{"compound": "interstitial O near the interface of amorphous Al2O3 on bixbyite In2O3(001)", "system": "5.0 Å into the amorphous Al2O3 from interface 1, bonded to 2 Al + 1 O at charge 0, bonded to 3 Al at charge -2", "method": "HSE06", "remark": "one site in one model; a metastable level; its depth differs with its charge; this method missed its lab check; includes rebonding", "configuration-coordinate difference ΔQ between the 0 and -1 charge states [amu^½ Å]": 10.8}
{"compound": "reaction Cu(hfac)2(g) + 14 (CH3)2NNH2(g) → Cu(s) + 14 CH3NCH2(g) + 6 HCN(g) + 4 CO(g) + 13 H2(g) + 4 N2(g) + 12 HF(g)", "system": "hfac: hexafluoroacetylacetonate", "method": "ωB97M(2) with measured sublimation enthalpies", "remark": "the same calculation in ωB97M-V missed its lab check", "heat of reaction at 298 K (ΔH) [eV]": 3.37}
{"compound": "monoclinic ZrO₂", "system": "pair made of a Cl-on-O substitution and a Nb-on-Zr substitution (ClO–NbZr), charge 0, spin 1, on the O site with 3 Zr at a mean 2.09 Å, about C1 symmetry, nucleus: Nb with 6 O at 2.11 to 2.24 Å and 1 Cl at 2.36 Å, part of the defect and with the most spin", "method": "HSE06", "Voronoi spin population of the atom [electrons]": 1.437, "s-orbital spin population in the atom's PAW sphere [electrons]": 0.010, "N_p↑ − N_p↓ in the atom's PAW sphere [electrons]": 0.013, "d contribution to the site's PAW-sphere spin magnetisation [electrons]": 1.369}
{"compound": "an O vacancy with added 2 F near the interface of HfO2/SiO2 on Si(001) (model 2)", "system": "0.0 Å into the Si from interface 1, the upper (001) face of Si against SiO2", "method": "HSE06", "remark": "one site in one model; not checked against measurements", "energy of the passivation reaction with respect to free F₂ molecules, for a Fermi level at the center of the Si bandgap (negative values exothermic) [eV]": -7.88, "passivation reaction energy (negative if exothermic) from 2 HF, releasing H2 (Fermi level at mid-gap of Si) [eV]": -2.07}
{"compound": "pristine TiN(100)", "system": "ordered monolayer of the thiol C6HF5S (R-SH → RS* + ½ H2, R = pentafluorophenyl)", "method": "BEEF-vdW on rev-vdW-DF2 geometries", "remark": "this kind of calculation missed its lab check", "most stable coverage by energy per molecule (among 2.8, 3.2 and 3.74) [molecules/nm²]": 2.80}
{"compound": "Pd₂Si", "space_group": "P-62m", "system": "Cd impurity, rich limits set by the pure elements or spontaneous vacancies, ignoring other compounds", "method": "RPBE on r2SCAN geometries", "remark": "the same calculation in r2SCAN missed its lab check", "Pd-rich equilibrium activation enthalpy of diffusion via V_Pd, with its most stable site as the zero of energy [eV]": 4.48, "Q (V_Pd mechanism, equilibrium, Si-rich, from the most stable site) [eV]": 1.46}
{"compound": "H-covered Ge(111) with one adatom bound to each topmost Ge", "system": "etch step (*Ge)GeHF2 → *GeF + GeHF(g) (GeHF leaving), 1.25 nm² cell", "method": "r2SCAN+rVV10", "remark": "the saddle covers only part of the step; so low a frequency is only rough", "lower bound on the wavenumber of the unstable (imaginary) mode at the TS [1/cm]": 126}
{"compound": "amorphous ternary oxide containing gallium and zinc in a mole ratio of 2 to 1", "system": "O atom (neighbours Ga at 1.82 Å (which has 4 O), Ga at 1.89 Å (5 O), Zn at 2.09 Å (4 O)), defect-free, quenched sample 3, 1 eV broadening, energy scale calibrated to ZnO's measured peak", "method": "r2SCAN with a full core hole", "remark": "not checked against measurements; a learned potential made the glass", "oxygen K-edge photoabsorption cross section at peak 1 of 3 [Mb]": 1.11, "O K-edge absorption cross section at the 2nd of 3 peaks [Mb]": 0.72, "O K-edge NEXAFS cross section at the 3rd of 3 maxima [Mb]": 0.52}
{"compound": "gas-phase reaction of IrCl(CO)₂ with CH₃CH₂I giving the oxidative-addition product Ir(C₂H₅)ClI(CO)₂", "method": "ωB97X-D3(BJ)", "change in entropy from reactants to products at 298 K and 1 bar [J/(mol K)]": -176.2, "ΔZPVE from reactants to products [kJ mol⁻¹]": 4.2}
{"compound": "Langmuir–Hinshelwood step SiH₄* + Cl* → SiH₃* + HCl* on the (321) surface of Mo precovered with 7.2 Cl per nm²", "system": "1.11 nm² cell", "method": "RPBE//rev-vdW-DF2", "remark": "not checked against measurements; an adsorbed state may be short-lived; it may split as it lands", "reaction energy E_rxn, non-interacting separate adsorbates [eV]": 0.01}
{"compound": "ferroelectric LiNbO3", "space_group": "R3c", "system": "Pt on Li's site", "method": "r²SCAN", "d_NN(Pt–O) at q = +5 [Å]": 1.92, "platinum displacement from the lattice site in the +5 charge state [Å]": 0.20, "d_NN(Pt–O) at q = +4 [Å]": 1.97, "platinum displacement from the lattice site in the +4 charge state [Å]": 0.19, "d_NN(Pt–O) at q = +3 [Å]": 2.01, "platinum displacement from the lattice site in the +3 charge state [Å]": 0.21}
{"compound": "bare (0001)-oriented rhenium surface", "system": "ordered monolayer of the thiol C12H26S (R-SH → RS* + ½ H2, R = dodecyl), 5.08 molecules per nm², 1 per cell", "method": "optB88-vdW on rev-vdW-DF2 geometries", "remark": "this kind of calculation missed its lab check; such changes were mostly too negative; noisy by about 0.05 eV", "work function change upon coating [eV]": -1.73}
{"compound": "V_O + N near the interface of a-Al₂O₃ on a-InGa₃Zn₂O₈", "system": "2.6 Å into the amorphous InGa3Zn2O8 from interface 1", "method": "r²SCAN", "remark": "one site in one model; includes a wider rearrangement of the stack; a lower structure may be missing; its depth differs with its charge; not checked against measurements", "E_bind of N (isolated-atom reference, positive = stable against loss of the atom), same charge +2 with and without the atom [eV]": 1.72}
{"compound": "MeOH adsorbed on bare 4H-SiC(11-20)", "system": "coverage 0.93 per nm², intact", "method": "r2SCAN+rVV10", "remark": "at best metastable, as a reacted form is lower in r2SCAN+rVV10", "shortest O_ads–Si_surf bond distance [Å]": 1.81, "largest change in oxygen-hydrogen bond length on adsorption [Å]": 0.070, "largest change in carbon-oxygen bond length on adsorption [Å]": 0.032, "largest change in carbon-hydrogen bond length on adsorption [Å]": -0.009}
{"compound": "SiH₂CH₃/NiSi(111) (Ni/Si termination, acac precoverage 1.9 × 10¹⁴ cm⁻²)", "system": "1.54 nm² cell, acac: acetylacetonate", "method": "rev-vdW-DF2", "minimum Si-Si bond length between adsorbate and surface [Å]": 2.30, "smallest bond length between Si of the adsorbate and Ni of the surface [Å]": 2.60, "smallest bond length between H of the adsorbate and Ni of the surface [Å]": 1.70, "d(C–H) in the adsorbate [Å]": 1.10, "d(C–Si) in the adsorbate [Å]": 1.88, "largest Si-H bond length inside the adsorbate [Å]": 1.60}
{"compound": "Ta₂AlC", "space_group": "P6₃/mmc", "system": "In diffusing by the vacancy mechanism, on Al's site, paired with a vacancy of Al", "method": "r²SCAN", "remark": "this method missed its lab check", "Q at fixed vacancy concentration [eV]": 0.54}
{"compound": "amorphous ternary oxide containing indium and gallium in a mole ratio of 3 to 1", "system": "Ga atom (with a share of the trapped electrons; neighbours O at 1.90, 1.91 and 1.98 Å; nearest metal Ga at 2.70 Å; 3.89 Å from the defect) at interstitial H (charge -1; as a hydroxyl; nearest metals In at 2.6 Å, In at 2.6 Å, In at 2.7 Å, In at 2.7 Å and In at 3.1 Å)", "method": "HSE06 ΔSCF on r2SCAN geometries", "remark": "not checked against measurements; a learned potential made the glass; metals trap two of the electrons, and in HSE06 such forms are almost never as stable as charge +1; includes a lasting rearrangement of the glass; without the cell's charged background, about 0.2 eV higher per unit of positive charge", "ΔBE(Ga 2p) relative to the Ga mean in the defect-free film [eV]": -0.42}
{"compound": "amorphous InGaZnO₄ with a surface OH density of 6.9 nm⁻²", "system": "band of the twist of CH2 bonded to C and N (mixed with the wag of CH2 bonded to C and N; the higher in wavenumber of 2 such; one mode per cell) at the reacting site before the step O-H* + O-SiH2(NEt2)* → (O)2SiH2* + HNEt2 (earlier: SiH2(NEt2)2 binds at O-H and loses NEt2 as HNEt2), 1.2 nm² cell", "method": "PBEsol", "remark": "not checked against measurements; one small patch, and a learned potential made the glass", "per-cell infrared absorption intensity for light polarized normal to the surface [km/mol]": 0.0}
{"compound": "reaction Al(N(CH3)2)(Cp)* → Al(Cp)* + N(CH3)2* on Al/Cu-terminated η2-CuAl(001) (axes b < c < a)", "method": "harmonic transition-state theory on RPBE//rev-vdW-DF2", "remark": "no saddle was found on the path", "lg(k_fwd/s⁻¹) at 200 °C": 9.1, "lg(k_fwd/s⁻¹) at 300 °C": 10.1, "lg(k_fwd/s⁻¹) at 400 °C": 10.9, "base-10 logarithm of the per-site reverse rate constant in s⁻¹ at 300 °C and unit coverages": 10.5}
{"compound": "interstitial Rh atom in organosilicate glass (SiCOH) with one methyl per three Si atoms", "system": "charge +2, Fermi level at mid-gap, mean over cells' lowest sites", "method": "r2SCAN+rVV10 on r2SCAN geometries", "remark": "not checked against measurements; the glass is a bond-switching model", "solution energy with respect to elemental bulk Rh [eV]": 6.38, "solution energy referenced to the isolated Rh atom [eV]": 0.60}
{"compound": "diffusion of the interstitial H along the coincidence interface of tetragonal MoSi2(110) with β-Si3N4(0001)", "system": "matched at 3:1 surface cells, rotated by 29.9°, Si3N4 strained by 3.1% and 2.8%", "method": "r²SCAN", "remark": "this method missed its lab check; an idealized interface; some host atoms leave their sites in the lowest form", "segregation energy relative to the same defect in bulk MoSi₂ (negative = favourable) [eV]": -1.77}
{"compound": "reaction Hf(CH3)(NH3)Cp2* → Hf(CH3)Cp2* + NH3* on Hf/N-terminated HfN(100)", "method": "harmonic transition-state theory on rev-vdW-DF2", "remark": "this method missed its lab check on barriers", "lg(k_fwd/s⁻¹) at 200 °C": 8.4, "lg(k_fwd/s⁻¹) at 300 °C": 9.3, "lg(k_fwd/s⁻¹) at 400 °C": 10.0, "base-10 logarithm of the per-site reverse rate constant in s⁻¹ at 300 °C and unit coverages": -1.9}
{"compound": "amorphous multicomponent oxide with In, Ga and Zn cations in a mole ratio of 1:4:1", "system": "H atom (neighbours Ga at 1.58 Å (which has 4 O), Ga at 1.92 Å (5 O); nearest O at 2.30 and 2.50 Å) at an O vacancy holding one H (charge -1; as H on metal; the missing O was bonded to 2 Ga; nearest metals Ga at 1.9 Å, Ga at 2.3 Å, Zn at 2.6 Å, Ga at 2.9 Å and Zn at 3.0 Å)", "method": "r²SCAN", "remark": "such values missed their lab check, which had only other elements; a learned potential made the glass; metals trap two of the electrons, and in HSE06 such forms are almost never as stable as charge +1", "nuclear quadrupole coupling constant C_Q of ²H [MHz]": 0.088, "quadrupolar asymmetry parameter η_Q": 0.14}
{"compound": "diamond cubic Si", "space_group": "Fd-3m", "system": "Au on Si's site next to interstitial Li, charge -1, spin 1/2, about C1 symmetry, nucleus: Au with 4 Si at 2.35 to 2.44 Å and 1 Li at 2.44 Å, part of the defect, 2.44 Å from the atom with the most spin", "method": "HSE06", "remark": "transition-metal guests' couplings missed their lab check; the orbital term is left out, and may be large", "¹⁹⁷Au principal hyperfine coupling constant of smallest magnitude [MHz]": 14.8, "intermediate-magnitude principal value of the ¹⁹⁷Au hyperfine tensor [MHz]": -38.3, "principal component of the ¹⁹⁷Au HFC tensor with the largest absolute value [MHz]": -41.2, "core-polarization contribution to the isotropic ¹⁹⁷Au hyperfine coupling [MHz]": -8.72}